Calculated properties

| Formula | Case | Functional | Remark | Result |
|---|---|---|---|---|
| homogeneous gas reaction TiF4 + CH3 → TiF3 + CH3F (abstraction route) | - | PBE0-D3(BJ)//ωB97X-D3(BJ) | the same calculation in ωB97M-V missed its lab check on transition metals' reaction enthalpies | enthalpy of reaction at 298 K 84.4 kJ/mol |
| gas-phase reaction HF + cyclo[OSiH2OSiH2OSiH2OSiH2] → HOSiH2OSiH2OSiH2OSiH2F | second reactant: a molecular model of a siloxane ring of four Si; surface modeled: silica | ωB97M-V//ωB97X-D3(BJ) | not checked against measurements | enthalpy of reaction at 298 K -41.1 kJ/mol; Gibbs free energy of the products relative to the reactants at 100 °C and 1 bar 0.4 kJ/mol; Gibbs free energy of the products relative to the reactants at 200 °C and 1 bar 12.2 kJ/mol; Gibbs free energy of the products relative to the reactants at 300 °C and 1 bar 23.9 kJ/mol; Gibbs free energy of the products relative to the reactants at 400 °C and 1 bar 35.7 kJ/mol |
| the gas-phase reaction Al(C2H5)2(CH3) → Al(C2H5)(CH2)(CH3) + CH3 | - | r2SCAN+rVV10//PBE0-D3(BJ) | not checked against measurements | reaction enthalpy at 298 K 310.5 kJ/mol |
| gas-phase reaction Si(CH3)3(N(CH3)2) → SiH(CH3)3 + CH3NCH2 | - | rev-vdW-DF2//PBE0-D3(BJ) | not checked against measurements | reaction enthalpy at 298 K 136.6 kJ/mol |
| gas-phase reaction Ni(dmap)2 → Ni(dmap) + dmap | dmap: 1-dimethylamino-2-propoxide | r2SCAN-D4//PBE0-D3(BJ) | not checked against measurements; a ground state's spin is unsure | reaction enthalpy at 298 K 432.1 kJ/mol |
| the gas-phase reaction HfI4 + SiH3OSiOSiH3 → Hf(SiI(OSiH3)2)I3 | second reactant: a molecular model of a twofold Si, which is a silylene; surface modeled: silica | PBE0-D3(BJ)//ωB97X-D3(BJ) | not checked against measurements; the new group bends back onto the metal, which a surface may not allow; the bond is only partly broken in the product | enthalpy of reaction at 298 K -83.0 kJ/mol |
| gas-phase reaction Zn(C2H5)Cl → ZnHCl + C2H4 | - | r2SCAN-D4//PBE0-D3(BJ) | not checked against measurements | reaction enthalpy at 298 K 112.8 kJ/mol |
| gas-phase reaction Nb(NMe2)5 → NbH(NMe2)4 + MeN=CH2 | - | r2SCAN-D4//PBE0-D3(BJ) | not checked against measurements | reaction enthalpy at 298 K 164.0 kJ/mol |
| vapor-phase SiH4 addition to WOCl4 producing WH(SiH3O)Cl4 | - | ωB97M-V//ωB97X-D3(BJ) | not checked against measurements | enthalpy of reaction at 298 K 5.2 kJ/mol; Gibbs free energy of the products relative to the reactants at 100 °C and 1 bar 53.0 kJ/mol; Gibbs free energy of the products relative to the reactants at 200 °C and 1 bar 66.4 kJ/mol; Gibbs free energy of the products relative to the reactants at 300 °C and 1 bar 79.7 kJ/mol; Gibbs free energy of the products relative to the reactants at 400 °C and 1 bar 93.0 kJ/mol |
| gas-phase reaction Rh2Cl2(CO)4 → Rh2Cl2(CO)3 + CO | - | r2SCAN+rVV10//PBE0-D3(BJ) | not checked against measurements | reaction enthalpy at 298 K 236.9 kJ/mol |
| gas-phase reaction V(NEt2)4 → VH(NEt2)3 + EtN=CHMe | - | ωB97M-V//PBE0-D3(BJ) | not checked against measurements | reaction enthalpy at 298 K 172.5 kJ/mol; G(products) − G(reactants) at 298 K and 1 bar 111 kJ/mol; G(products) − G(reactants) at 500 K and 1 bar 67 kJ/mol; G(products) − G(reactants) at 700 K and 1 bar 23 kJ/mol |
| gas-phase reaction SH2 → S + H2 | - | PBE0-D3(BJ) | not checked against measurements | reaction enthalpy at 298 K 307.2 kJ/mol; ΔrS(298 K, 1 bar) 92 J/(mol K) |
| gas-phase reaction NbMe5 + NH3 → NbMe4(NH2) + CH4 | - | CCSD(T)//PBE0-D3(BJ) | not checked against measurements | reaction enthalpy at 298 K -104.6 kJ/mol |
| the gas-phase protolysis AlCl3 + CH3CH(CH3)OH → Al(CH3CH(CH3)O)Cl2 + HCl | - | r2SCAN-D4//ωB97X-D3(BJ) | - | enthalpy of reaction at 298 K 12.6 kJ/mol |
| gas-phase reaction SbEt3 + NH3 → SbEt2(NH2) + C2H6 | - | PBE0-D3(BJ) | not checked against measurements | reaction enthalpy at 298 K -13.4 kJ/mol; ΔrS(298 K, 1 bar) 17 J/(mol K) |
| the gas-phase reaction Al(Me-amd)(CH3)2 → Al(CH3NC(CH2)NCH3)(CH3) + CH4 | Me-amd: N,N'-dimethylacetamidinate | CCSD(T)//PBE0-D3(BJ) | not checked against measurements | reaction enthalpy at 298 K 132.2 kJ/mol |
| gas-phase ligand exchange Ir(C2H4)2Cp + AlH3 → IrH(C2H4)2 + AlH2Cp | - | ωB97M-V//ωB97X-D3(BJ) | not checked against measurements | enthalpy of reaction at 298 K 110.3 kJ/mol; Gibbs free energy of the products relative to the reactants at 100 °C and 1 bar 91.9 kJ/mol; Gibbs free energy of the products relative to the reactants at 200 °C and 1 bar 86.9 kJ/mol; Gibbs free energy of the products relative to the reactants at 300 °C and 1 bar 81.9 kJ/mol; Gibbs free energy of the products relative to the reactants at 400 °C and 1 bar 76.9 kJ/mol |
| gas-phase reaction ZnCl2 → ZnCl + Cl | - | PBE0-D3(BJ) | - | reaction enthalpy at 298 K 422.0 kJ/mol; entropy change of the reaction at 298 K and 1 bar 136 J/(mol K) |
| gas-phase oxidative addition of NH3 to Rh(Me-amd)(CO) to give RhH(Me-amd)(NH2)(CO) | Me-amd: N,N'-dimethylacetamidinate | r2SCAN-D4//ωB97X-D3(BJ) | the same calculation in ωB97M-V missed its lab check on transition metals' reaction enthalpies; a species has a lower, rearranged form | enthalpy of reaction at 298 K -60.4 kJ/mol |
| gas-phase reaction SiH3(NHMe) → SiH2 + MeNH2 | - | ωB97M(2)//PBE0-D3(BJ) | not checked against measurements | reaction enthalpy at 298 K 274.3 kJ/mol |
| gas-phase reaction Hf(N(CH3)2)4 → Hf(N(CH3)2)3 + N(CH3)2 | - | PBE0-D3(BJ) | not checked against measurements | reaction enthalpy at 298 K 374.2 kJ/mol; entropy change of the reaction at 298 K and 1 bar 185 J/(mol K) |
| gas-phase reaction Ga(OMe) → GaH + HCHO | - | r2SCAN-D4//PBE0-D3(BJ) | not checked against measurements | reaction enthalpy at 298 K 230.2 kJ/mol |
| gas-phase reaction LaCp3 + NH3 → LaCp2(NH2) + CpH | - | CCSD(T)//PBE0-D3(BJ) | not checked against measurements | reaction enthalpy at 298 K 130.9 kJ/mol |
| gas-phase reaction Al(Me-amd)(CH3)2 → Al(CH3)2 + Me-amd | Me-amd: N,N'-dimethylacetamidinate | PBE0-D3(BJ) | not checked against measurements | reaction enthalpy at 298 K 480.0 kJ/mol; entropy change of the reaction at 298 K and 1 bar 187 J/(mol K) |